Calculated properties

compound & case & method & remark & result \\
\hline
amorphous Si$_{3}$N$_{4}$ slab bearing 4.3 NH$_{2}$ and 4.3 NH per square nanometer of surface & etch step (*N)3SiF + HF(g) + HF(g) → (*N)2SiF2 + *NH + HF(g) (HF breaking the Si-N back bond, with a second HF as the proton's relay), Si site with initial bond lengths Si-F 1.61 Å and Si-N 1.74, 1.74, 1.75 Å, breaking the 1.74 Å bond, 1.16 nm² cell & RPBE//r²SCAN+rVV10 & not checked against measurements; a proton is already shared or passed in the adsorbed state; one patch of a glass that a learned potential made; one site of one small amorphous model; the surface is metastable, as it has a lower form & co-adsorption energy of the two reactant molecules (negative if bound) -1.01 eV \\
the gas-phase ligand exchange PtHCl(CO)2 + SiH4 → PtH2(CO)2 + SiH3Cl & - & CCSD(T)//ωB97X-D3(BJ) & not checked against measurements; its basis overbinds saddles with such heavy atoms, so the barrier is probably too low & relative enthalpy ΔH of the singlet TS in step 2 of 2 at 298 K (separated reactants as zero) 72.9 kJ/mol \\